DFT-PBE run on trigonal NbW2CN2 (P3m1, No. 156) finished: unit-cell edge length a = 2.925 angstrom, lattice parameter c = 8.625 angstrom
DFT-PBEsol run on Ba2SnO4 (dibarium stannate), film, in (001) orientation,, approximately 13 Å thick finished: EA = 1.30 eV
DFT-PBEsol run on D022 Pd3In, (1 0 0) surface plane, 4.1-Å-thick slab finished: average nearest-neighbour interatomic distance = 2.701 angstrom, geometric slab thickness excluding atomic radii = 1.985 angstrom, shortest interatomic contact = 2.691 angstrom
PBE0@PBE run on t-hafnium(IV) oxide, (1 0 0) surface plane, 8.9-Å-thick slab finished: ionization potential (IP) = 6.63 eV
DFT-PBE run on Re3Ni, film, in (0001) orientation,, thickness of about 9 Å, with substitution of the outermost Ni by Co finished: workfunction = 5.29 eV
PET-MAD-S 1.6 (machine-learned potential) run on orthorhombic CsYHgSe3 (Cmcm, No. 63), (1 1 0) surface plane, 8.1-Å-thick slab finished: γ_surf = 0.33 J/m^2
r2SCAN+D3(BJ) run on SnTiS4 (P-3m1), As substituting for S (next to 3 Ti), 25% As finished: unit-cell edge length a = 3.574 angstrom, lattice parameter c = 11.36 angstrom, average distance from the impurity site to the 3 nearest atoms = 2.607 angstrom, per-atom volume change ΔV/V0 = -0.657 %
DFT-PBE run on orthorhombic Ni3AgZn4 (Cmmm, No. 65), (0 1 0) surface plane, 12.0-Å-thick slab (remark: doubtful: it includes the strain energy of another functional's geometry) finished: γ_surf = 1.62 J/m^2
BLYP run on MoSe2 (molybdenum(IV) selenide), substitutional As impurity at the Se site (As_Se) in a sheet, substituted fraction x = 1/24 (remark: doubtful) finished: workfunction = 5.21 eV
AM05 run on rhombohedral SnGe3Si4C8 (R3m, No. 160) (remark: doubtful: it includes the strain energy of another functional's geometry) finished: ΔEf = 0.17 eV/atom
DFT-PBE run on PbSeO3 (P21/m), (001) surface, 19.2 Å film finished: average nearest-neighbour interatomic distance = 1.884 angstrom, geometric slab thickness excluding atomic radii = 17.58 angstrom, shortest interatomic contact = 1.681 angstrom
PBE+D3 run on tetragonal Mg2SnSiN4 (I-4, No. 82), substitutional Ga impurity at the Si site (Ga_Si), substituted fraction x = 1/4 finished: net magnetic moment of the simulation cell (spin only) = 1 Bohr magnetons, maximum atom-resolved spin moment = 0.179 Bohr magnetons
DFT-PBE run on hexagonal TlSe (thallium monoselenide) (P63/mmc, No. 194), (10-10) surface plane, 9.0-Å-thick slab finished: average nearest-neighbour interatomic distance = 2.937 angstrom, geometric slab thickness excluding atomic radii = 6.012 angstrom, shortest interatomic contact = 2.921 angstrom
HSE06@PBE run on hexagonal GaS (gallium monosulfide) (P-6m2, No. 187), two-dimensional (2D) nanosheet, 1-layer slab finished: theoretical minimum direct energy gap = 3.732 eV; vs expt.: bulk GaS (phase not stated): smallest direct gap = 3.05 eV (single crystal, 77 K)
DFT-PBE run on tetragonal Fe3Co4 (I4mm, No. 107), substitutional Pd impurity at the Co site (Pd_Co) (site 3 of 4), 25% Pd doping (remark: doubtful) finished: density of states within about 0.4 eV of the Fermi energy = 1.289 states/eV per atom, spin polarisation in the vicinity of the Fermi level = -18.01 %, net magnetic moment of the simulation cell (spin only) = 11.05 Bohr magnetons, maximum atom-resolved spin moment = 2.779 Bohr magnetons
vdW-DF-cx run on Al2Ti (Fm-3m), (111) surface, 7.1 Å film (remark: doubtful: the cells may differ in a second way, such as a distortion that only some of them made, so their differences needn't come from the stated change) finished: workfunction = 2.78 eV
DFT-PBE run on tetragonal LaAu2Si2 (I4/mmm, No. 139), (1 0 0) surface plane, 6.6-Å-thick slab finished: workfunction = 4.14 eV
SCAN run on L-antimony(III) oxide fluoride (Pnma, No. 62), neutral H interstitial defect (H_i), pure-element reservoirs, 24-atom supercell (remark: doubtful: it includes the strain energy of another functional's geometry) finished: energy of formation = 1.49 eV
PBE+rVV10L run on ZrTe2 (P-3m1), sheet, 1 layer finished: density of states within about 0.2 eV of the Fermi energy = 0.342 states/eV per atom
RPBE+D3 run on alpha-SnO (P4/nmm), sheet, 3 layers (remark: doubtful: it includes the strain energy of another functional's geometry) finished: energy of cleavage = 0.31 J/m^2
DFT-PBEsol run on orthorhombic ordered Sn0.125Si0.375Ge0.5 (Amm2, No. 38), substitutional Sb impurity at the Ge site (Sb_Ge) (next to 2 Si and 2 Sn), 6.25% Sb doping, +2.4% biaxial strain in the (001) plane finished: unit-cell edge length a = 4.105 angstrom, b lattice parameter = 8.238 angstrom, lattice parameter c = 11.20 angstrom, average distance from the impurity site to the 4 nearest atoms = 2.667 angstrom, per-atom volume change ΔV/V0 = 0.648 %
SevenNet-0 (machine-learned potential) run on trigonal Al3N2P (P3m1, No. 156) finished: modulus of rigidity (Hill average) = 50.91 GPa, polycrystalline Young's modulus (Hill) = 134.7 GPa, second-order elastic constant C11 = 182.5 GPa, second-order elastic constant C12 = 66.65 GPa, second-order elastic constant C13 = 96.01 GPa, second-order elastic constant C33 = 304.3 GPa
DFT-PBEsol run on AgCuPdSn (Pmn21), (100) surface, 6.8 Å film finished: γ_surf = 1.05 J/m^2
PET-OMat-S (machine-learned potential) run on tetragonal W2B (tungsten hemiboride) (I4/mcm, No. 140), substitutional Mo impurity at the W site (Mo_W), -2% biaxial strain in the (001) plane, 1/16 doping finished: ΔE_sub = -0.17 eV